First-principles data

[r2SCAN meta-GGA] HfRh3B [Pm-3m], (1 0 0) face: electron work function = 4.11 eV
[r²SCAN+rVV10] CaAgZn [C2/m], (0 0 1) face: electron work function = 2.96 eV
[r²SCAN+rVV10] Cu3HgTe2 [C2/m], (0 0 1) face: electron work function = 5.03 eV
[r2SCAN meta-GGA] Fe3Pd5 [Cmmm], (1 1 1) face: electron work function = 4.44 eV
[r2SCAN meta-GGA] Hf2Rh3Cd [P4/mmm], (1 1 0) face: electron work function = 4.40 eV
[r2SCAN meta-GGA] ZrPdSn [Pnma], (101) surface: electron work function = 4.04 eV
[r2SCAN meta-GGA] Hg27AsS26 [F-43m], (110) surface: electron work function = 5.79 eV
[r²SCAN+D4] La3AlC3 [Pmma], (2 1 0) face: electron work function = 2.38 eV
[r2SCAN meta-GGA] TiZn2Ga [P4/mmm], (1 1 3) face: electron work function = 4.06 eV
[r²SCAN+rVV10] BiSc8S4 [I4/m], (1 0 0) face: electron work function = 3.40 eV
[r2SCAN meta-GGA] Zr3GaO [Cmcm], (0 1 0) face: electron work function = 3.51 eV
[r2SCAN meta-GGA] Heusler ScNi2Sn [Fm-3m], (110) surface, no spin: electron work function = 3.91 eV